formula	case	functional	remark	vertical emission energy if radiative (hole capture at charge -2) [eV]	vertical photoionization energy (hole release from charge -1) [eV]
m-HfO2	point defect O_i, net magnetization 1 μB (q = -1), 0 μB (q = -2)	HSE06	one charge is never the lowest (negative U); the host also self-traps holes; such energies were too low in their lab check	0.56	4.03